First-principles data

[r²SCAN] YCrO3 [Pnma]: formation energy = -3.21 eV per atom